formula & system & theory & remark & result \\
\hline
amorphous silicon yttrium oxynitride (Y/(Si+Y) = 0.15, N/(N+O) = 0.63) & - & DFT-r2SCAN & a learned potential made the glass & static dielectric constant 9.039 \\
amorphous Ta$_{0.71}$Hf$_{0.17}$Zr$_{0.12}$O$_{2.35}$ & - & r2SCAN+rVV10 & a learned potential made the glass & Cahill-Pohl minimum thermal conductivity at 300 K 0.80 W/(m K); Cahill-Pohl minimum thermal conductivity at high temperature 0.86 W/(m K); longitudinal speed of sound 4.21 km/s; transverse speed of sound 2.26 km/s \\
amorphous Zr50Hf30La20 oxynitride with 15% N & - & r2SCAN+rVV10 & a learned potential made the glass; this method failed its lab check; its conductivities tend to be low & Allen-Feldman thermal conductivity (600 K) 0.958 W/(m K) \\
amorphous Ta$_{0.51}$Si$_{0.31}$Ti$_{0.1}$Ga$_{0.08}$O$_{2.21}$ & - & r2SCAN with HSE06's shift & a learned potential made the glass & computed Tauc gap 4.609 eV; refractive index at 633 nm 1.914 \\
amorphous Al84Nb16 oxide & - & r2SCAN+rVV10 & a learned potential made the glass & mean Born charge (Al) 2.93 e; mean Born charge (Nb) 5.08 e; mean Born charge (O) -1.98 e \\
amorphous Al94Si6 oxynitride with 28% N & - & r2SCAN+rVV10 & a learned potential made the glass & harmonic heat capacity (100 K) 0.208 J/(g K); harmonic heat capacity (150 K) 0.379 J/(g K); harmonic heat capacity (200 K) 0.535 J/(g K); harmonic heat capacity (250 K) 0.666 J/(g K); harmonic heat capacity (300 K) 0.771 J/(g K); harmonic heat capacity (400 K) 0.917 J/(g K) \\
amorphous Ta$_{0.79}$Si$_{0.12}$La$_{0.09}$O$_{2.35}$ & - & r2SCAN+rVV10 & a learned potential made the glass & electronic dielectric constant 3.95; static dielectric constant 17.5 \\
amorphous Zn44Ge30W20In6 oxide & - & r2SCAN+rVV10 & a learned potential made the glass; this method failed its lab check; its conductivities tend to be low & Allen-Feldman thermal conductivity (100 K) 0.358 W/(m K); Allen-Feldman thermal conductivity (150 K) 0.451 W/(m K); Allen-Feldman thermal conductivity (200 K) 0.510 W/(m K); Allen-Feldman thermal conductivity (250 K) 0.550 W/(m K); Allen-Feldman thermal conductivity (400 K) 0.617 W/(m K); Allen-Feldman thermal conductivity (500 K) 0.640 W/(m K) \\
amorphous Ga2O3 & Au on Ga's site, mean over sites & DFT-HSE06 & this method missed its lab check; a learned potential made the glass & vertical level above valence band (charge +1 to 0) 2.45 eV; vertical level below conduction band (charge +1 to 0) 1.32 eV; vertical level above valence band (charge -1 to 0) 1.02 eV; vertical level below conduction band (charge -1 to 0) 2.73 eV; vertical level above valence band (charge -2 to -1) 1.38 eV; vertical level below conduction band (charge -2 to -1) 2.37 eV \\
amorphous silicon oxynitride (N/(N+O) = 0.11) & - & r2SCAN+rVV10 & a learned potential made the glass; the cells have voids; this method failed its lab check; its conductivities tend to be low & Allen-Feldman thermal conductivity (600 K) 1.18 W/(m K) \\
amorphous Si$_{0.74}$Mg$_{0.2}$P$_{0.06}$O$_{1.83}$ & - & r2SCAN+rVV10 & a learned potential made the glass; the cells have voids & density 2.37 g/cm³ \\
amorphous O-Al-Hf (25 at.% Al and 12.5 at.% Hf, balance O) & Ni-on-Al substitution, site average & DFT-HSE06 & this method missed its lab check; a learned potential made the glass; only 2 of 6 sites gave a value & vertical level above valence band (charge 0 to +1) -0.18 eV; vertical level below conduction band (charge 0 to +1) 5.91 eV \\